Calculated properties

SnPb2Mg3Se6 [C2/m] by PBE0 (remark: doubtful: it includes the strain energy of another functional's geometry) → formation energy referenced to the R-3m phases of PbMgSe2 and SnMgSe2 0.543 meV atom⁻¹